Simulation summary

B3LYP-D4/C-PCM with no outer waters run on [VOF3(OH)]²⁻(aq), distorted trigonal bipyramidal, doublet finished: minimum V–F bond length = 1.905 angstrom, largest vanadium–fluorine bond distance = 1.929 angstrom, V–oxo bond length = 1.625 angstrom, V–O(hydroxide) bond distance = 1.916 angstrom